Formula  Symmetry  System  Method  Remark  Result
m-HfO₂  -  V_O-Mg_Hf associate, on the O site with 4 Hf neighbours at a mean 2.20 Å, net spin 1 μB at charge -1 and 0 μB at charge -2, in a metastable form at charge -1  DD-r2SCAN  -  mass-weighted structural difference ΔQ = (Σ mi ΔR_i²)^½ between charge states -1 and -2 2.87 amu^½ Å; largest shift in atomic position between the relaxed -1 and -2 charge states 0.11 Å
α-Al2O3  R-3c  Ga on Al's site next to interstitial H, net spin 1 μB at charge -2 and 0 μB at charge -3, in a metastable form at charge -2  DFT (r2SCAN)  it has rearranged away from the named sites; the pair isn't bound at some charges  mass-weighted structural difference ΔQ = (Σ mi ΔR_i²)^½ between charge states -2 and -3 2.02 amu^½ Å; largest shift in atomic position between the relaxed -2 and -3 charge states 0.25 Å
cubic diamond (C)  -  Tc_C center, net spin 2 μB at charge +1 and 1 μB at charge 0  DD-r2SCAN  -  mass-weighted structural difference ΔQ = (Σ mi ΔR_i²)^½ between charge states +1 and 0 0.19 amu^½ Å; largest shift in atomic position between the relaxed +1 and 0 charge states 0.01 Å
bixbyite In₂O₃  Ia3̄  Hᵢ-C_O associate, net spin 1 μB at charge 0 and 0 μB at charge -1  DFT (r2SCAN)  one charge is never the lowest (negative U)  mass-weighted structural difference ΔQ = (Σ mi ΔR_i²)^½ between charge states 0 and -1 2.84 amu^½ Å; largest shift in atomic position between the relaxed 0 and -1 charge states 0.47 Å